Simulation summary

Formula & Space group & Case & Method & Remark & Result \\
\hline
Sc$_4$SeTe$_2$ & R$\bar{3}$m & biaxially strained by -0.5% in the (11$\bar{2}$0) plane & PBEsol & - & average DOS within approximately ±0.2 eV of the Fermi level 1.038 states/eV per atom; strain energy 0.545 meV atom⁻¹; average in-plane normal stress (+ tensile, − compressive) -0.691 GPa \\
Hf$_2$TaS$_2$Se$_4$ & Cm & - & LDA & - & average DOS within approximately ±0.2 eV of the Fermi level 0.314 states/eV per atom \\
CrSn & P2$_1$3 & at the lattice parameters of CrGe & PBEsol & - & average DOS within approximately ±0.2 eV of the Fermi level 0.942 states/eV per atom; spin polarization near the Fermi level 21.38 %; largest local spin magnetic moment μ$_{spin}$ 0.684 μ_B \\
D019 Ti$_3$In & - & - & WC & - & average DOS within approximately ±0.2 eV of the Fermi level 1.017 states/eV per atom \\
TiNi$_2$Al & Fm$\bar{3}$m & - & PBEsol & - & average DOS within approximately ±0.2 eV of the Fermi level 0.853 states/eV per atom; mean Fermi speed 3.068 10⁵ m/s \\
Ti$_3$Zr$_3$VBi$_2$ & P$\bar{6}$2m & at the lattice parameters of Hf$_3$Zr$_3$VBi$_2$ & r²SCAN+SOC & - & average DOS within approximately ±0.2 eV of the Fermi level 1.016 states/eV per atom \\
Ta4Co3 & P6/mmm & - & HSEsol & - & average DOS within approximately ±0.2 eV of the Fermi level 0.493 states/eV per atom \\
Zr$_3$TaGe$_2$ & P$\bar{3}$m1 & - & TPSS & - & average DOS within approximately ±0.2 eV of the Fermi level 0.599 states/eV per atom \\
LaB$_4$C$_4$ & P$\bar{6}$m2 & biaxially strained by -1.2% in the (0001) plane & r2SCAN & - & average DOS within approximately ±0.2 eV of the Fermi level 0.374 states/eV per atom; strain energy 6.824 meV atom⁻¹; average in-plane normal stress (+ tensile, − compressive) -6.968 GPa \\
UCuAs2 & P4/nmm & - & r2SCAN & - & average DOS within approximately ±0.2 eV of the Fermi level 0.687 states/eV per atom; spin polarization near the Fermi level 79.62 %; largest local spin magnetic moment μ$_{spin}$ 2.245 μ_B \\
Ba$_3$BiAs$_4$ & Immm & +2.25% strain along [001], no Poisson relaxation & HISS & doubtful & average DOS within approximately ±0.2 eV of the Fermi level 0.191 states/eV per atom \\
TiTaCo$_2$Al$_4$ & Pmm2 & biaxially strained by +1.5% in the (010) plane & PBEsol & - & average DOS within approximately ±0.2 eV of the Fermi level 0.489 states/eV per atom; strain energy 5.163 meV atom⁻¹; average in-plane normal stress (+ tensile, − compressive) 3.760 GPa \\
WCo$_2$Ni & P4/mmm & uniaxial strain ∥ [001]: +1.2% & BLYP & doubtful: the average over energy may be far from the value at the Fermi level itself, and can even change the other way & average DOS within approximately ±0.2 eV of the Fermi level 0.535 states/eV per atom \\
Co$_7$Ni$_2$Cu & P3m1 & at 4 GPa & r2SCAN & - & average DOS within approximately ±0.2 eV of the Fermi level 0.652 states/eV per atom; spin polarization near the Fermi level -60.87 %; largest local spin magnetic moment μ$_{spin}$ 1.844 μ_B \\
Cu$_3$CS$_4$ & I$\bar{4}$2m & uniaxial strain ∥ [001]: -1% & HISS & doubtful: the average over energy may be far from the value at the Fermi level itself, and can even change the other way & average DOS within approximately ±0.2 eV of the Fermi level 0.527 states/eV per atom \\
In$_4$N$_2$AsSb & P$\bar{4}$m2 & uniaxial strain ∥ [100]: +0.5% & PBEsol & - & average DOS within approximately ±0.2 eV of the Fermi level 0.260 states/eV per atom; strain energy 0.091 meV atom⁻¹; uniaxial stress (+ tensile, − compressive) 0.363 GPa \\